Computed values

crystal & symmetry & functional & bulk modulus [GPa] & measured \\
\hline
BeGeN2 & Pna21 & r2SCAN+rVV10 & 211 & - \\
Mn3TaHf2 & P63/mmc & r2SCAN & 108 & - \\
Cr2O3 (chromia) & R-3c & r2SCAN+U & 233 & bulk modulus = 224 GPa (corundum) \\
Zn2Pd8Sb & C2/m & r2SCAN & 159 & - \\
ordered W0.8Mo0.2 & I4/m & r2SCAN & 311 & - \\
rocksalt neodymium bismuthide & - & r2SCAN & 55 & - \\
Cr3Mn2O12 & P21/c & r2SCAN+U & 31 & - \\
MoAs2Te2O10 & C2/c & r2SCAN+rVV10 & 27 & - \\
Li5GeP3 & C2/c & r2SCAN & 40 & - \\
Cu3SI & Pnma & r2SCAN+rVV10 & 61 & - \\
CaMn2F6 & P42/mnm & r2SCAN & 88 & - \\
CoFe6Si & R-3m & r2SCAN & 183 & - \\
Mn5Ga & Cmmm & r2SCAN & 83 & - \\
CrInO3 & R3c & r2SCAN & 196 & - \\
Mo8RhGa7O32 & Fmm2 & r2SCAN+U & 225 & - \\
Mg17Zn9NiO27 & R3m & r2SCAN & 177 & - \\